RbK2IF8 (I-4m2) was studied in DFT-r2SCAN, where its electron density-of-states effective mass equals 3.2 mₑ, its 300 K effective density of conduction-band states NC equals 1.5e+20 cm^-3, its CB1–CB2 separation equals 0.10 eV, its hole effective mass equals 11 mₑ, its hole density-of-states effective mass equals 14 mₑ and its effective density of states in the valence band at 300 K equals 1.3e+21 cm^-3.

Within r²SCAN+rVV10, LiTlNpSe3 (Cmcm) is found to have an energy above hull (E_hull) of 16 meV per atom, a cohesive energy of 4.12 eV per atom and a theoretical density of 7.19 g/cm^3.

Within r²SCAN+rVV10, Y4Sb2AsTe (#10) is found to have a ħω_p (intraband, unscreened) of 3.62 eV, a lowest of the three principal unscreened plasma energies of 3.55 eV, a lowest plasmon frequency of 0.96 eV, a width of the transparency window above the plasmon of 0.07 eV, a solar absorptance at zero transmittance of 63 % and a luminous transmittance of a 10 nm thick film of 41 %.

Ba5Au4Zn (P4/mmm) was studied in DFT-r2SCAN, where its Fermi-level density of states g(EF) in the presence of SOC equals 0.81 per eV per atom.